Calculated properties

gas-phase dissociative ionization e⁻ + Al(Me-amd) → Al + Me-amd⁺ (rearranged) + 2 e⁻, Me-amd: N,N'-dimethylacetamidinato by CCSD(T)//ωB97X-D3(BJ) (remark: not checked against measurements) → thermochemical threshold E_th(0 K) 12.65 eV